formula & symmetry & system & theory & remark & result \\
\hline
polar orthorhombic HfO$_{2}$ & Pca2$_{1}$ & C-N pair (CO–NO), most stable geometry for each charge state & r²SCAN & not checked against measurements & E(+/0) - E$_{VBM}$ 2.68 eV; pressure coefficient of the (+1/0) charge transition level with respect to the valence band edge -11 meV/GPa; rate of change with pressure of E$_{C}$ − E$_{T}$ for the (+1/0) level 22 meV/GPa \\
diamond cubic Si & - & In-O pair (In$_\text{Si}$–O$_\text{i}$), spin-polarized, total moment 1 μB at charge state 0 and 0 μB at charge state -1 & r²SCAN & the pair isn't bound at some charges; this method missed its lab check & E(0/-) - E$_{VBM}$ 0.17 eV; E$_{CBM}$ - E(0/-) 0.60 eV \\